formula; case; method; remark; energy of the transition state with respect to the separated reactants [eV]
(001)-oriented monoclinic HfO2 with an aminated surface of 3.8 NH2 bridges and 3.8 OH bridges per nm²; reaction N-H* + Ru(tmm)(CO)3 → N-Ru(CO)3(tmm·H)* (Ru(tmm)(CO)3 = tricarbonyl(trimethylenemethane)ruthenium), 1.06 nm² cell; r2SCAN+rVV10; "this method missed its lab check on barriers; the slab has a lower form"; 0.91